transition-state theory on RPBE with PBEsol's prefactor run on Pb_1 on Pd(100) (remark: the same calculation in r2SCAN+rVV10 missed its lab check on barriers; the slab's magnetism may be an artefact) finished: site-to-site jump frequency per path along the easiest direction at 25 °C = 320 s⁻¹, site-to-site jump frequency per path along the easiest direction at 100 °C = 29000 s⁻¹, site-to-site jump frequency per path along the easiest direction at 250 °C = 5.1e+06 s⁻¹, site-to-site jump frequency per path along the easiest direction at 400 °C = 8.8e+07 s⁻¹
r²SCAN on HSE06 geometries run on B4 zinc oxide, Pt_Zn defect, charge -1, spin 1/2, about Cs symmetry, nucleus: Zn with 4 O at 1.98 to 1.99 Å, 2.85 Å from the atom with the most spin, mean of 2 alike (remark: the isotropic part lacks core polarization) finished: isotropic part of the zinc-67 hyperfine coupling = -7.25 MHz, ⁶⁷Zn dipolar hyperfine coupling T (A∥ = a_iso + 2T) = 1.13 MHz
HSE06 on r²SCAN geometries run on a-InGaO (In:Ga = 1:5), O atom (bonded to 1 In and 2 Ga; 3.40 Å from the defect) at an O vacancy holding two H (charge +2; as one H on metal and a hydroxyl; the missing O was bonded to 1 In and 2 Ga; nearest metals Ga at 1.8 Å, Ga at 1.9 Å, In at 2.3 Å, Ga at 3.1 Å and Ga at 3.3 Å) (remark: such values missed their lab check; a learned potential made the glass) finished: nuclear quadrupole coupling constant C_Q of ¹⁷O = 3.57 MHz
HSE06 on r²SCAN geometries run on a-InGaZnO (In:Ga:Zn = 5:1:3), O atom (bonded to 3 In at 2.06 to 2.13 Å), quenched structure 6, no defects (remark: such values missed their lab check; a learned potential made the glass) finished: nuclear quadrupole coupling constant C_Q of ¹⁷O = 5.18 MHz